We ran r2SCAN meta-GGA on Y5Si3 [I4/mcm] and found that its density of states within about 0.4 eV of the Fermi level is 0.998 states/eV per atom.

We ran DFT-LDA on In substituting for Mg in MgRh2Al [P4/mmm] (1 in 8) and found that its density of states within about 0.4 eV of the Fermi level is 0.294 states/eV per atom.

When ZnRhRuV [F-43m] is calculated with HSE06 hybrid DFT, the density of states within about 0.4 eV of the Fermi level is 0.277 states/eV per atom.

We ran DFT-LDA on O_{N} (next to 5 Ti and 1 Zr) in Ti3ZrN4 [Cmmm] (25% O) and found that its density of states within about 0.4 eV of the Fermi level is 0.369 states/eV per atom.